1. CaAgZnSi2 (I-4m2), neutral interstitial Ag, supercell size: 25 atoms: LDA near-Fermi-level density of states (DOS, window half-width ≈ 0.4 eV) 0.185 states/eV per atom
2. Nb2W2S3Se5 (Pm): r2SCAN+D3(BJ) near-Fermi-level density of states (DOS, window half-width ≈ 0.4 eV) 0.384 states/eV per atom
3. Pt3In2 (P6_3/mmc), substitutional Na impurity at the In site (site 2 of 3), on 1 of 16 sublattice sites: SG4 near-Fermi-level density of states (DOS, window half-width ≈ 0.4 eV) 0.326 states/eV per atom
4. La2Ni2FeRuAl4 (P-4m2): r²SCAN near-Fermi-level density of states (DOS, window half-width ≈ 0.4 eV) 0.725 states/eV per atom, DOS spin polarization near EF -17.66 %, largest single-site spin moment (m_max) 2.432 μ_B
5. Ca6RuO8 (I4/mmm): BEEF-vdW (remark: doubtful: the average over energy may be far from the value at the Fermi level itself, and can even change the other way) near-Fermi-level density of states (DOS, window half-width ≈ 0.4 eV) 0.264 states/eV per atom, DOS spin polarization near EF -98.75 %
6. Na2TiNi2S4 (P-1), substitutional Pt impurity at the Ni site, on 1 of 6 sublattice sites: LDA near-Fermi-level density of states (DOS, window half-width ≈ 0.4 eV) 0.546 states/eV per atom
7. SmPdP (P6_3/mmc): r²SCAN near-Fermi-level density of states (DOS, window half-width ≈ 0.4 eV) 1.124 states/eV per atom, DOS spin polarization near EF 78.10 %, largest single-site spin moment (m_max) 5.515 μ_B
8. Au4In5Sn3 (Fmm2), neutral In vacancy (site 1 of 3), 24-atom cell: GGA-PBEsol near-Fermi-level density of states (DOS, window half-width ≈ 0.4 eV) 0.362 states/eV per atom
9. ordered NbW0.5Mo0.5Se4 (P1), neutral Nb vacancy defect (site 1 of 2), supercell size: 24 atoms: HISS (remark: doubtful: the cells may differ in a second way, such as a distortion that only some of them made, so their differences needn't come from the stated change) near-Fermi-level density of states (DOS, window half-width ≈ 0.4 eV) 0.254 states/eV per atom
10. Ba4ZnO (Cmcm): GGA-PBEsol near-Fermi-level density of states (DOS, window half-width ≈ 0.4 eV) 0.946 states/eV per atom
11. Sc2Rh5B2Si (P4/mbm): r2SCAN+SOC near-Fermi-level density of states (DOS, window half-width ≈ 0.4 eV) 0.252 states/eV per atom
12. CaPd3Si2 (Imm2), substitutional Al impurity at the Si site (site 2 of 2), on 1 of 12 sublattice sites: HSE near-Fermi-level density of states (DOS, window half-width ≈ 0.4 eV) 0.278 states/eV per atom
13. VPt3S2Se6 (Pm): r2SCAN+D3(BJ) near-Fermi-level density of states (DOS, window half-width ≈ 0.4 eV) 0.338 states/eV per atom, DOS spin polarization near EF 43.45 %, largest single-site spin moment (m_max) 1.641 μ_B
14. Sc5N4 (R-3m), neutral Sc vacancy defect (site 3 of 3), supercell size: 36 atoms: MVS near-Fermi-level density of states (DOS, window half-width ≈ 0.4 eV) 0.143 states/eV per atom
15. Pb6Se5 (C2/m), substitutional Ga impurity at the Pb site (site 2 of 2), on 1 of 18 sublattice sites: HSE near-Fermi-level density of states (DOS, window half-width ≈ 0.4 eV) 0.170 states/eV per atom
16. CaAuAgIn (F-43m), neutral In vacancy, 32-atom cell: HSE near-Fermi-level density of states (DOS, window half-width ≈ 0.4 eV) 0.305 states/eV per atom